the (110) monoclinic silver tantalum niobium oxide Ag<sub>2</sub>TaNbO<sub>6</sub> surface (C2/m, #12) (slab: large) was studied in the study of adsorption in HSE06+D4 (starting from r2SCAN's structures), where its energy of adsorption of CO from the D4-corrected HSE06 hybrid functional equals -0.43 eV.
Within the study of adsorption in HSE06+D4 (starting from r2SCAN's structures), the (0001) hexagonal gallium molybdenum nitride Ga<sub>3</sub>Mo<sub>6</sub>N<sub>4</sub> surface (P-6m2, #187) is found to have an energy of adsorption of CO from the D4-corrected HSE06 hybrid functional of -0.78 eV.
Within the study of adsorption in HSE06+D4 (starting from r2SCAN's structures), the (0001) rhombohedral KZr<sub>3</sub>O<sub>2</sub>N<sub>2</sub> surface (R-3m, #166) is found to have an energy of adsorption of CO from the D4-corrected HSE06 hybrid functional of -0.28 eV.
the (102) tetragonal silver zinc aluminum sulfide AgZn<sub>2</sub>AlS<sub>4</sub> surface (I-42m, #121) (slab: large) was studied in the study of adsorption in HSE06+D4 (starting from r2SCAN's structures), where its energy of adsorption of CO from the D4-corrected HSE06 hybrid functional equals -0.70 eV.